| crystal | symmetry | system | experiment | method | remark | result |
|---|---|---|---|---|---|---|
| In2Ti5N3 | No. 166 | (01-12) surface | - | DFT-PBEsol | - | surface energy per unit area 1.7 J m-2 |
| MgZr3N | No. 221 | (100) surface | - | DFT-r2SCAN | on the Zr2N side of (100), nearest to Zr | dissociation barrier of adsorbed H2O (r2SCAN) 0.32 eV; r2SCAN transition-state energy for H2O dissociation -0.405 eV |
| CdSnAsP | I212121 | - | - | HSE06+D3 | - | theoretical minimum direct energy gap 0.91 eV; theoretical fundamental gap including spin–orbit effects 0.86 eV; mass density 5.43 g/cm3; energy relative to competing phases 4 meV per atom |
| ZnMoO4 | C2/m | - | ZnMoO4 (P-1): density = 4.34 g/cm³; ZnMoO4 (wolframite, P2/c): band gap = 3.22 eV | DFT-HSE06 | - | theoretical minimum direct energy gap 5.25 eV; theoretical fundamental gap including spin–orbit effects 5.14 eV; mass density 4.59 g/cm3; energy relative to competing phases 22 meV per atom |
| TiIr2 | No. 141 | - | - | DFT-r2SCAN | - | bulk modulus B 286 GPa |
| WMn2Ni9 | No. 123 | - | - | DFT-r2SCAN | - | formation energy from the elements -0.1 eV atom⁻¹ |
| Zn2MnTa2O8 | C2/c | - | - | DFT-HSE06 | - | largest atomic magnetic moment 4.26 μ_B; magnetisation μ_0M 0.00 T; ferromagnetic stabilization energy relative to the lowest competing magnetic order -9 meV per magnetic atom |
| MgCoGe2O6 | No. 15 | - | - | DFT-r2SCAN | - | largest atomic magnetic moment 2.56 μ_B; magnetisation μ_0M 0.00 T; ferromagnetic stabilization energy relative to the lowest competing magnetic order -44 meV per magnetic atom |
| Ag8In7WTe8Se8 | C2 | (010) surface | - | r2SCAN+rVV10 | - | surface energy per unit area 0.5 J m-2 |
| WRu4Ga3 | No. 166 | - | - | DFT-r2SCAN | - | magnetization M 0.0 Bohr magnetons per atom |
| CaZnPb | P63mc | - | - | DFT-r2SCAN | - | mass density 6.99 g/cm3; energy relative to competing phases -13 meV per atom; E_coh per atom 2.61 eV atom⁻¹; DOS at E_F 0.10 per eV per atom |
| BaPt2In5 | No. 71 | neutral In vacancy (V_In), In-rich | - | DFT-r2SCAN | - | formation energy E_f 1.3 eV |